First-principles data

With r2SCAN+rVV10, we obtain for TaNTe (Pmmn) a net magnetic moment μ of 0.00 μB/atom.

With r2SCAN+rVV10, we obtain for Cs1 F3 Pb1 (R3̄c) a net magnetic moment μ of 0.00 μB/atom.

Calculations on PtIn2Te4 (I4/m) with r2SCAN meta-GGA yield a net magnetic moment μ of 0.00 μB/atom.

With r2SCAN+rVV10, we obtain for Ge1 P1 (P4/mmm) a net magnetic moment μ of 0.00 μB/atom.

With HSE06 hybrid DFT, we obtain for Be1 F2 (I4/mcm) a net magnetic moment μ of 0.00 μB/atom.

With r2SCAN meta-GGA, we obtain for CuNi4O5 (C2) a net magnetic moment μ of 0.00 μB/atom.

Calculations on O8 Sr6 Th1 (Cmmm) with r2SCAN meta-GGA yield a net magnetic moment μ of 0.00 μB/atom.

Calculations on KLiCd2Bi2 (Amm2) with r2SCAN meta-GGA yield a net magnetic moment μ of 0.00 μB/atom.

Calculations on Cd1 Li4 Mg4 Sm1 (P4/m) with r2SCAN meta-GGA (remark: 4f moments left out) yield a net magnetic moment μ of 0.00 μB/atom.

Calculations on Br4 Cs2 Cu1 (Pnma) with r2SCAN meta-GGA yield a net magnetic moment μ of 0.00 μB/atom.

With r2SCAN meta-GGA, we obtain for Ba1 Cd1 O4 Th1 (Cmc2₁) a net magnetic moment μ of 0.00 μB/atom.

Calculations on LiFe3O5 (P21) with r2SCAN meta-GGA yield a net magnetic moment μ of 0.00 μB/atom.

With HSE06 hybrid DFT, we obtain for Fe1 Na1 S2 (I4̄2d) a net magnetic moment μ of 0.00 μB/atom.

With HSE06 hybrid DFT, we obtain for Al1 F4 Li1 (Cccm) a net magnetic moment μ of 0.00 μB/atom.

Calculations on N4 W1 Zn3 (P4̄3m) with r2SCAN meta-GGA yield a net magnetic moment μ of 0.00 μB/atom.

With r2SCAN meta-GGA, we obtain for Ge2SeS3 (C2) a net magnetic moment μ of 0.00 μB/atom.

Calculations on H9 Mn4 (R3̄m) with r2SCAN meta-GGA yield a net magnetic moment μ of 0.00 μB/atom.

With r2SCAN meta-GGA, we obtain for Cs2CrH5 (P4/mmm) a net magnetic moment μ of 0.00 μB/atom.

Calculations on B2 Fe1 Mo1 Tc1 (Cmmm) with r2SCAN meta-GGA yield a net magnetic moment μ of 0.00 μB/atom.

Calculations on Th2SnS5 (Pbam) with r2SCAN+rVV10 yield a net magnetic moment μ of 0.00 μB/atom.

With DFT (PBE), we obtain for Sr1 Tl1 (Pm3̄m) a net magnetic moment μ of 0.00 μB/atom.

With r2SCAN+rVV10, we obtain for Co1 Na2 Se2 (Ibam) a net magnetic moment μ of 0.00 μB/atom.

Calculations on Ba1 Cu2 Se2 (I4/mmm) with r2SCANh yield a net magnetic moment μ of 0.00 μB/atom.

Calculations on Ni1 Rb2 S4 V1 (Fddd) with r2SCAN+rVV10 yield a net magnetic moment μ of 0.00 μB/atom.